{"compound": "the gas-phase dissociation WCl5(NiPr2) → WCl4(NiPr2) + Cl", "method": "ωB97M-V//ωB97X-D3(BJ)", "remark": "not checked against measurements", "BDE(0 K) [eV]": 1.64}
{"compound": "gas-phase dissociation Si(CH2tBu)Cl3 → Si(CH2tBu)Cl2 + Cl", "method": "CCSD(T)//ωB97X-D3(BJ)", "remark": "not checked against measurements", "BDE(0 K) [eV]": 4.75}
{"compound": "gas-phase dissociation MnCp(CO)(N2) → MnCp(N2) + CO", "method": "B2GP-PLYP-D3(BJ)//ωB97X-D3(BJ)", "remark": "not checked against measurements; a ground state's spin is unsure; spin-contaminated", "BDE(0 K) [eV]": 1.36}
{"compound": "gas-phase dissociation Co(CO)(NO)(NMe3) → Co(NO)(NMe3) + CO", "method": "B2GP-PLYP-D3(BJ)//ωB97X-D3(BJ)", "remark": "not checked against measurements", "BDE(0 K) [eV]": 0.96}
{"compound": "gas-phase dissociation La(NH2)(NMe2)2 → La(NMe2)2 + NH2", "method": "CCSD(T)//ωB97X-D3(BJ)", "remark": "not checked against measurements", "BDE(0 K) [eV]": 3.92}
{"compound": "reaction MgCl(NiPr2)(g) → MgCl(g) + NiPr2(g)", "method": "r²SCAN-D4//ωB97X-D3(BJ)", "remark": "not checked against measurements", "BDE(0 K) [eV]": 2.82}
{"compound": "reaction NbCl4(NCO)(g) → NbCl4(g) + NCO(g)", "method": "CCSD(T)//ωB97X-D3(BJ)", "remark": "not checked against measurements; some of this molecule's thresholds have a large triples correction", "BDE(0 K) [eV]": 3.22}
{"compound": "gas-phase dissociation VCl3(NEt2) → VCl2(NEt2) + Cl", "method": "r²SCAN-D4//ωB97X-D3(BJ)", "remark": "not checked against measurements; a structure keeps a stray imaginary mode", "BDE(0 K) [eV]": 3.74}
{"compound": "gas-phase dissociation SiMe3(hfac) → SiMe3 + hfac", "system": "hfac: hexafluoroacetylacetonato", "method": "r²SCAN-D4//ωB97X-D3(BJ)", "remark": "not checked against measurements", "BDE(0 K) [eV]": 4.35}
{"compound": "gas-phase dissociation GaF3(OMe2) → GaF3 + Me2O", "method": "CCSD(T)//ωB97X-D3(BJ)", "remark": "not checked against measurements", "BDE(0 K) [eV]": 1.36}
{"compound": "gas-phase dissociation BMe2(tBu) → BMe(tBu) + CH3", "method": "ωB97M-V//ωB97X-D3(BJ)", "remark": "not checked against measurements", "BDE(0 K) [eV]": 4.49}
{"compound": "gas-phase dissociation NbO(OH)(OiPr)2 → Nb(OH)(OiPr)2 + O", "method": "r²SCAN-D4//ωB97X-D3(BJ)", "remark": "not checked against measurements; a ground state's spin is unsure", "BDE(0 K) [eV]": 8.11}
{"compound": "gas-phase dissociation PtMe2(PMe3) → PtMe(PMe3) + CH3", "method": "B2GP-PLYP-D3(BJ)//ωB97X-D3(BJ)", "remark": "not checked against measurements", "BDE(0 K) [eV]": 2.57}
{"compound": "gas-phase dissociation NbCl4(OiPr) → NbCl3(OiPr) + Cl", "method": "PBE0-D3(BJ)//ωB97X-D3(BJ)", "remark": "not checked against measurements", "BDE(0 K) [eV]": 3.21}
{"compound": "the gas-phase dissociation SbCl2(NEtMe) → SbCl(NEtMe) + Cl", "method": "PBE0-D3(BJ)//ωB97X-D3(BJ)", "remark": "not checked against measurements", "BDE(0 K) [eV]": 3.49}
{"compound": "gas-phase TiCl3(CF3COCHCOCF3) → TiCl3 + CF3COCHCOCF3", "system": "hfac: hexafluoroacetylacetonato", "method": "ωB97M-V//ωB97X-D3(BJ)", "remark": "not checked against measurements", "BDE(0 K) [eV]": 3.52}